formula, space group, theory, result
Li₂TaAsO₆, R3, GGA-PBE, C13 96.79 GPa; C33 303.4 GPa; C44 126.2 GPa; Poisson's ratio from the Hill-averaged bulk and shear moduli 0.200; v_L (polycrystal) 6.966 km/s; S-wave velocity of the polycrystalline material 4.266 km/s
TiMoN, P3m1, GGA-PBEsol, C13 158.9 GPa; C33 443.1 GPa; C44 103.7 GPa; directionally averaged bare plasma frequency 4.896 eV; ω_p (basal plane) 4.781 eV; c-axis unscreened plasma energy 5.119 eV